Task: estimate the HSE06 ΔSCF on r2SCAN+rVV10 geometries result for a surface Al atom (bonded to 3 O and Cl, and to N of the adsorbate; 1.9 Å below the adsorbate-free surface's top heavy atom) beside the adsorbed product of the step O-H* + SiH2(NEt2)2 → O-SiH2(NEt2)* + HNEt2 on chlorinated α-Al2O3(0001), with 5.1 terminal Cl and 5.1 bridging OH per nm² (coverage 0.73 per nm²) (remark: its lab check passed, but had no case like this; the product may have lower forms).
Answer: Al 2p3/2 BE shift from the substrate signal -0.27 eV

Q: What does r2SCAN ΔSCF on r2SCAN+rVV10 geometries give for a surface Al atom (bonded to F and 3 N; 1.7 Å below the adsorbate-free surface's top heavy atom) beside intact adsorbed BCl3 on AlN(0001) with 75% F coverage relative to the top-layer Al sites (coverage 1.00 per nm²) (remark: its lab check passed, but had no case like this; the slab has an unscreened polarization field; the slab's own field lowers the top's lines by roughly 0.55 eV against the substrate's; a bond of the surface opens)?
A: The Al 2p3/2 BE shift from the substrate signal is -0.33 eV and the initial-state contribution to the Al 2p3/2 core-level shift relative to the substrate peak is -0.74 eV.

Q: What does HSE06 ΔSCF on r2SCAN+rVV10 geometries give for an Al atom (in AlCl2; bonded to 2 Cl, and to 2 Ge of the surface) of the adsorbed product of the step AlCl3 → AlCl2* + Cl* on clean Ge(100)-p(2×2) surface with asymmetric dimers (coverage 0.78 per nm²) (remark: not checked against measurements; the product may have lower forms)?
A: The Al 2p3/2 core-level shift with respect to Al bound to 3 Cl atoms in gaseous AlCl3 is -4.36 eV.

Task: estimate the PBEsol ΔSCF on r2SCAN+rVV10 geometries result for an Al atom (in C2H6Al; bonded to 2 C, and to 2 O of the surface) of the adsorbed product of the step O-H* + AlMe3 → O-AlMe2* + CH4 on surface-hydroxylated bixbyite-structured Y2O3(111) bearing 3.1 bridge-bonded OH per nm² (coverage 0.52 per nm²) (remark: not checked against measurements; the product may have lower forms).
Answer: ΔBE(Al 2p3/2) vs. Al bonded to 3 C in AlMe3(g) -2.80 eV

Task: estimate the PBEsol ΔSCF on r2SCAN+rVV10 geometries result for an Al atom (in CH3Al; bonded to C, and to 4 W of the surface) of the adsorbed product of the step AlMe2* → AlMe* + Me* (earlier: AlMe3 monomer dissociates at its bond to Me) on bare W(110) (coverage 0.88 per nm²) (remark: not checked against measurements; the product may have lower forms).
Answer: core-level Al 2p3/2 binding-energy shift (relative to Al bonded to 3 C in gaseous AlMe3, after adding the adsorbate-free surface's work function) -2.43 eV

Q: What does HSE06 ΔSCF on r2SCAN+rVV10 geometries give for an Al atom (in C4H10AlO3; bonded to 2 C, and to 2 O of the surface) of the adsorbed product of the step O-AlEt2* + O3 → O-AlEt(CH2CH2-OOOH)* (earlier: AlEt3 monomer binds at O-H and loses Et as C2H6) on α-cristobalite SiO2(101) with 4.9 single silanols per nm² (coverage 0.61 per nm²) (remark: not checked against measurements; the product may have lower forms)?
A: The ΔEB(Al 2p3/2) vs. gas-phase Al(C2H5)3 (Al bonded to 3 C) is 0.13 eV.

Q: What does r2SCAN ΔSCF on r2SCAN+rVV10 geometries give for an Al atom (in C2H6Al; bonded to 2 C, and to 2 O of the surface) of the adsorbed product of the step O-H* + AlMe3 → O-AlMe2* + CH4 on hydroxylated anatase TiO2(001) surface (4.7 terminal OH/nm²) (coverage 0.78 per nm²) (remark: not checked against measurements; the real surface's full reconstruction is left out; the product may have lower forms)?
A: The ΔBE(Al 2p3/2) vs. Al bonded to 3 C in AlMe3(g) is -1.21 eV, the ΔBE_initial(Al 2p3/2) vs. Al bonded to 3 C in gas-phase AlMe3 is 0.15 eV and the ΔEFS, final-state Al 2p3/2 shift relative to Al with 3 C neighbours in free trimethylaluminium is -1.36 eV.

Q: What does PBEsol ΔSCF on r2SCAN+rVV10 geometries give for an Al atom (in C3H8AlO2; bonded to 2 O, and to 2 O of the surface) of the adsorbed product of the step O-AlMe(OiPr)* + H2O → O-Al(OH)(OiPr)* + CH4 (earlier: AlMe2(OiPr) monomer binds at O-H and loses Me as CH4) on amorphous Ta2O5 with 4.7 OH per nm² (coverage 0.79 per nm²) (remark: not checked against measurements; one small patch, and a learned potential made the glass; the surface is metastable, as it has a lower form; the product may have lower forms)?
A: The Al 2p3/2 CLS (ref. Al bonded to O and 2 C in gas-phase DMAI) is -1.00 eV.